{"compound": "Ga3AlN4", "space_group": "Pm", "method": "DFT-r2SCAN", "ρ_calc [g/cm³]": 5.45, "decomposition energy ΔEd (compound minus competing phases) [meV atom⁻¹]": 4, "E_coh [eV/atom]": 4.80}